Calculated properties

We ran DFT (PBEsol) on N at the (10-12)[1-210] symmetric tilt grain boundary in hcp Ru (one solute atom per 0.69 nm²) (remark: only its sign in r2SCAN was checked against measurements) and found that its Rice-Wang ΔW_sep per solute, most favorable free-surface site on either side of the fracture (< 0 embrittling) is -1.62 eV. When Pt_3 on TiN(111):O, with O in all sites of the next N layer (lowest flat-lying form) is calculated with r²SCAN+rVV10 (remark: an idealized termination), the shortest intracluster Pt–Pt distance is 2.44 angstrom, the nearest-neighbour distance to surface O is 2.01 angstrom, the Q_Bader of the cluster is 0.39 e, the cluster-projected net spin moment, Hirshfeld scheme is 1.7 μB and the energy to detach the cluster from the support with its shape held frozen (positive if bound) is 2.09 eV. When a homonuclear pair of neutral gallium atoms in isolation (lowest electronic state found, the interaction energy over the bare nuclei's repulsion) is calculated with scalar-relativistic r²SCAN (remark: not checked against measurements), the ratio of the interatomic potential to the unscreened nuclear Coulomb repulsion at 0.25 Å is 0.178, the ratio of the interatomic potential to the unscreened nuclear Coulomb repulsion at 0.3 Å is 0.140, the ratio of the interatomic potential to the unscreened nuclear Coulomb repulsion at 0.35 Å is 0.109, the ratio of the interatomic potential to the unscreened nuclear Coulomb repulsion at 0.4 Å is 0.0844, the ratio of the interatomic potential to the unscreened nuclear Coulomb repulsion at 0.45 Å is 0.0670 and the ratio of the interatomic potential to the unscreened nuclear Coulomb repulsion at 0.5 Å is 0.0544. When a Si vacancy near the HfO2/Si(001) interface (1.7 Å into the Si from interface 1, the upper (001) face of Si against HfO2, at a site bonded to 4 Si) is calculated with HISS (remark: one site in one model; includes a wider rearrangement of the stack; not converged with the cell's size; the same calculation in HSE06 missed its lab check), the ε(+2/+1) − E_VBM, Si is 0.17 eV and the ε(+1/-1) − E_VBM, Si is 1.28 eV. We ran PBE0-D3(BJ) on the gas-phase reaction Ga(NMe2)3 + H2O → Ga(NMe2)2(OH) + HNMe2 (remark: not checked against measurements) and found that its ΔH(298 K) of reaction is -21.6 kJ/mol and its ΔS of reaction at T = 298 K and p = 1 bar is 41 J/(mol K). We ran RPBE on the silicon vacancy on the nickel/silicon-terminated (100) face of L1_2-ordered Ni3Si (top atoms shifted to the lowest form found in the cut's own cell) (remark: not checked against measurements; uses lower magnetic states in which it wasn't relaxed) and found that its effective formation energy for the stoichiometric composition of the bulk at 300 °C, relative to that bulk is 0.64 eV. When the etch step (*Si)GeHF2 + H2O(g) → *SiH + GeHF2(OH)(g) (H2O breaking the last Ge-Si back bond) on Si(111) terminated with one H per outermost Si atom (1.15 nm² cell) is calculated with ωB97M-V//r²SCAN+rVV10 with a CCSD(T) cluster correction (remark: r2SCAN+rVV10 missed its lab check on barriers), the barrier height measured from the adsorbed state is 2.18 eV, the saddle-point energy relative to the separated reactants is 1.93 eV, the reverse activation barrier relative to the adsorbed products is 2.04 eV and the highest overall barrier between any state and a later state, with the desorption step counted is 2.18 eV. When HfCl4 on clean Ge(100)-p(2×2) with buckled dimers (coverage 0.78 per nm², intact) is calculated with RPBE-D3//r²SCAN+rVV10 (remark: the same calculation in r2SCAN+rVV10 missed its lab check), the adsorption energy (negative if bound) is -0.80 eV.